Computed values

Crystal	System	Functional	Remark	Elastic constant C44 [GPa]	Elastic constant C55 [GPa]	Elastic constant C66 [GPa]
HfO₂:(Y,W) in the polar Pca2₁ phase, on 6.25% and 3.12% of cation sites respectively	fully relaxed (zero stress), one Hf₂₉Y₂WO₆₄ SQS realization, single ferroelectric domain, Voigt axes 1 ∥ long lattice vector and 3 ∥ P counted from fluorite	r2SCAN+rVV10	not checked against measurements	95	94	134